an O vacancy with added S near the interface of amorphous HfO2 on amorphous In2O3, 0.6 Å into the amorphous In2O3 from interface 1 by HSE06 (remark: one site in one model; one charge is only metastable; the glass itself may hold the carrier; includes a wider rearrangement of the stack; this method missed its lab check) -> +2/+1 CTL referenced to the VBM of amorphous In2O3 2.69 eV
SiC (F-43m), slip by 1/6[11-2] on (111), twinning-type slip in the glide set, adjacent to an intrinsic stacking fault by r²SCAN (remark: not checked against measurements) -> unstable stacking fault energy γ_usf relative to the perfect crystal, relaxed only along the fault normal 3066 mJ/m², normalized displacement at the GSFE curve maximum, with atoms relaxed only normal to the fault plane 0.5, theoretical shear strength from the maximum slope of the γ-surface slip path, with relaxation only perpendicular to the slip plane 54.94 GPa, GSFE at full slip relative to the perfect crystal, out-of-plane relaxation only -1.7 mJ/m²
vacuum-separated HfO2 (100) slab containing 3 cation planes and constructed from the non-centrosymmetric orthorhombic structure (space group Pca2_1), bulk polarization along c, pristine surfaces by HSE06 on r2SCAN+rVV10 geometries (remark: not checked against measurements; it may have no barrier to the lower form; only metastable) -> surface energy per unit area (mean of both faces) 2.32 J m-2, ΔE_tot w.r.t. the bulk P21/c phase 1291.7 meV per cation, vacuum-level difference ΔE_vac between the two sides (absolute value) 0.00 eV
gaseous Ru(mmp)3, mmp: 1-methoxy-2-methyl-2-propoxo by ωB97M(2)//PBE0-D3(BJ) -> energy of the quartet relative to the doublet 70.8 kJ/mol
HfO2 in the tetragonal P42/nmc phase with 6.25% titanium substitution on the cation sublattice, epitaxially strained to the (001) plane of the polar phase at -3% biaxial strain, in its own lowest-energy orientation, single Hf30Ti2O64 SQS by r2SCAN+rVV10 (remark: the tetragonal cell is distorted, and is tetragonal only on average) -> cell volume normalized per cation site 32.38 Å^3, average in-plane stress (positive = tensile, negative = compressive) -11.0 GPa
α-cristobalite SiO2(101) terminated by 4.9 non-geminal single silanol groups per nm², reaction O-GaEt2* + H2O + H2O → O-GaEt(OH)* + C2H6 + H2O (co-reactant's ligand exchange; following O-H* + GaEt3 → O-GaEt2* + C2H6; the grafted Ga is bonded to one O and one OH of the surface), 1.63 nm² supercell by r2SCAN+rVV10 -> Ga-O bond length of the newly formed bond in the product 1.79 Å
amorphous InGaZnO_x (In/Ga/Zn molar ratio 2/1/1), Ga atom (neighbours O at 1.78, 1.84 and 1.89 Å; H at 1.71 Å; nearest metal Zn at 2.98 Å; 1.71 Å from the defect) at an O vacancy holding one H (charge -1; as H on metal; the missing O was bonded to 1 In and 2 Ga; nearest metals Ga at 1.9 Å, In at 2.0 Å, Ga at 2.7 Å, Zn at 3.1 Å and Zn at 3.3 Å) by HSE06 ΔSCF on r2SCAN geometries (remark: not checked against measurements; a learned potential made the glass; it may ionize in a larger cell; metals trap two of the electrons, and in HSE06 such forms are almost never as stable as charge +1; without the cell's charged background, about 0.2 eV higher per unit of positive charge) -> XPS chemical shift ΔEb of the Ga 2p level relative to its mean in the defect-free film 0.24 eV
gaseous TaF5(py)⁺, doublet, cation of: pentafluoro(pyridine)tantalum by ωB97X-D3(BJ) -> length of the shortest bond between central Ta and ligand F 1.833 Å, longest centre–ligand distance r_max(Ta–F) 1.885 Å, internuclear separation R(Ta–N) 2.422 Å, narrowest F–Ta–F angle 86 degrees, widest angle at tantalum between two Ta–F bonds 154 degrees, smallest angle between Ta–F and Ta–N bonds at the same Ta atom 77 degrees
neutral complex [VO2(H2PO4)(H2O)3] in water, distorted octahedral, singlet, ligand bound by 1 phosphoryl O, protonated at phosphoryl O ×2; ligand, in any protonation state: phosphate by B3LYP-D4/C-PCM with no outer waters -> bond distance d(O–H) for the H with the most positive atomic charge 0.972 Å, zero point energy EZP 317.1 kJ mol⁻¹, V coordination number 6
TaN (P-6m2), vacancy-mediated Cu diffusion, at a Ta lattice site with a paired Ta vacancy, rich limits bounded by the pure elements or by spontaneously forming vacancies, no competing compounds included by RPBE on r2SCAN geometries (remark: the same calculation in r2SCAN missed its lab check; diffusion in real samples may be far faster) -> activation energy of diffusion with equilibrium vacancies, Ta-rich 5.27 eV, activation energy of diffusion with equilibrium vacancies, N-rich 3.39 eV
amorphous InGaZnO_x (In/Ga/Zn molar ratio 10/1/1), In atom (with a share of the trapped electrons; neighbours O at 2.16, 2.18 and 2.22 Å; nearest metal In at 2.90 Å; 2.62 Å from the defect) at interstitial H (charge -1; as a hydroxyl; nearest metals In at 2.4 Å, In at 2.5 Å, In at 2.5 Å, In at 2.6 Å and In at 3.1 Å) by r²SCAN (remark: such values missed their lab check, which had only other elements; a learned potential made the glass; it may ionize in a larger cell; metals trap two of the electrons, and in HSE06 such forms are almost never as stable as charge +1; includes a lasting rearrangement of the glass) -> ¹¹⁵In quadrupolar coupling constant C_Q -214 MHz, electric-field-gradient (EFG) asymmetry η 0.83
MgGa (I41/a), r2SCAN structure by PBEsol + Boltzmann transport with a constant mean free path (remark: the same calculation in r2SCAN missed its lab check) -> ordinary Hall effect (OHE) coefficient in a weak a-axis magnetic field at 295 K (negative for electrons) 0.911 ×10⁻¹⁰ m³/C, ordinary Hall coefficient R0 in the low-field limit (T = 295 K, H ∥ c, negative for electrons) 2.75 ×10⁻¹⁰ m³/C, orientationally averaged weak-field ordinary Hall coefficient at 295 K 1.52 ×10⁻¹⁰ m³/C
gas-phase reaction PtMe2(tmeda) → PtMe(tmeda) + Me, tmeda: tetramethylethylenediamine by a collision-limit estimate on r2SCAN-D4//PBE0-D3(BJ) (remark: not checked against measurements) -> log10 of the upper limit to the high-pressure-limit rate constant (s⁻¹) at 200 °C -12.9, log10 of the upper limit to the high-pressure-limit rate constant (s⁻¹) at 300 °C -7.3, log10 of the upper limit to the high-pressure-limit rate constant (s⁻¹) at 400 °C -3.3
a-In-Ga-O (cation ratio In:Ga = 1:1), In atom (neighbours O at 2.12, 2.19, 2.20 and 2.33 Å; nearest metal Ga at 3.12 Å; 1.99 Å from the defect) with the most spin in its sphere at an O vacancy (charge +1; the missing O was bonded to 2 In and 1 Ga; nearest metals In at 2.0 Å, In at 3.0 Å, Ga at 3.1 Å, Ga at 3.2 Å and Ga at 3.3 Å) by LAK on r2SCAN geometries (remark: a learned potential made the glass; this form is never the stable one in HSE06) -> s-orbital spin population in the atom's PAW sphere 0.242 electrons, p-projected spin density integrated over the atomic PAW sphere 0.097 electrons, d contribution to the atomic spin moment inside the PAW sphere -0.007 electrons
monoclinic (P21/c) ZrO2 with Ce on 6.25% of the cation sites, stress-free, one quasi-random Zr30Ce2O64 cell by HSE06 (remark: not checked against measurements) -> mean high-frequency relative permittivity 4.57
antipolar orthorhombic HfO2 (Pbca) with 12.5 cat.% La, 6.25 cat.% Ti and charge-compensating oxygen vacancies (3.12% of O sites), 0 GPa, Hf26La4Ti2O62 quasirandom supercell, single configuration by HSE06 on r2SCAN+rVV10 geometries (remark: not checked against measurements) -> calculated VBM–CBM gap (counting any defect levels) 4.84 eV
N(CH3)2 overlayer on Mo(321), supercell area of 1.11 nm² by r2SCAN+rVV10//rev-vdW-DF2 -> average formation energy per adsorbate at a coverage of 6.3 nm⁻², relative to gas-phase CH4, NH3 and H2 1.08 eV
cation-codoped polar orthorhombic HfO2 containing Lu (6.25% of cation sites) and Nb (6.25% of cation sites), 0 GPa, Hf28Lu2Nb2O64 quasirandom supercell, single configuration by r²SCAN (remark: not checked against measurements) -> a-axis lattice constant 5.252 Å, b-axis lattice constant 5.034 Å, cell length c 5.065 Å
amorphous Ti42C17N41 with one added K atom, largest-void insertion with ionic relaxation, mean of the per-site values by r²SCAN (remark: this method missed its lab check; a learned potential made the glass; single hops understate the barrier to diffusion) -> single-hop diffusion barrier, easiest hop 1.07 eV, E_sol at the TS of the minimum-barrier hop (vs. bulk K) 2.04 eV
corundum (Al2O3), Cu-on-Al substitution (CuAl), neutral defect with 2 unpaired electrons, concentration 1 × 10²⁰ cm⁻³ by PBEsol (partly with r2SCAN force constants) + T-matrix and Boltzmann transport (remark: the same calculation in r2SCAN missed its lab check; leaves out scattering by the defect's spin or reorientation) -> average inverse relaxation time for phonon-defect scattering at 2 THz (mass term only) 0.17 ns⁻¹, average inverse relaxation time for phonon-defect scattering at 3 THz (mass term only) 1.1 ns⁻¹, average inverse relaxation time for phonon-defect scattering at 4 THz (mass term only) 5.3 ns⁻¹, average inverse relaxation time for phonon-defect scattering at 6 THz (mass term only) 92 ns⁻¹, average inverse relaxation time for phonon-defect scattering at 8 THz (mass term only) 75 ns⁻¹, average inverse relaxation time for phonon-defect scattering at 12 THz (mass term only) 33 ns⁻¹
amorphous InGaZnO_x (In/Ga/Zn molar ratio 2/1/3), O atom (bonded to 1 Ga and 3 Zn; 3.42 Å from the defect) at an O vacancy (charge 0; the missing O was bonded to 1 In and 2 Zn; nearest metals In at 1.2 Å, Zn at 2.3 Å, Zn at 2.4 Å, In at 3.0 Å and Zn at 3.1 Å) by r²SCAN (remark: such values missed their lab check; a learned potential made the glass; includes a lasting rearrangement of the glass) -> C_Q(¹⁷O) 3.58 MHz, electric-field-gradient (EFG) asymmetry η 0.46
molecular N2 interstitial defect in a-In2O3, at a site next to a void, relaxing in charge state 0 to molecular N2 with one N not bonded to any metal and the other bonded to In at 2.58 Å, Fermi level at the CBM, relative to N2 gas by HISS (remark: a learned potential made the glass; not checked against measurements; without dispersion; one site in one model; includes a lasting rearrangement of the glass) -> formation energy at charge 0 1.38 eV
wurtzite Al0.75Sc0.25N with Zr on 6.25% of the cation sites and compensating vacancies on 2.08% of the cation sites, (0001) film at +3% biaxial strain, one quasi-random Al32Sc12Zr3N48 cell by LDA (remark: not checked against measurements) -> a-axis lattice constant 3.358 Å, cell length c 4.617 Å
hydroxylated anatase TiO2(001), with 4.7 terminal OH per nm², surface O atom (bonded to Ti; accepting an H bond from N, accepting 2 H bonds from O; 0.2 Å below the adsorbate-free surface's top heavy atom) beside reacted BuNH2 (turned into C4H12N (with H from the slab, with no bond to the surface)), coverage 0.78 per nm² by r2SCAN+rVV10 (remark: the real surface's full reconstruction is left out; other products may be lower) -> O-Ti bond distance 1.72 Å, shortest H···acceptor distance among hydrogen bonds accepted from O 1.55 Å, accepted H-bond length (H···acceptor, N donor) 1.61 Å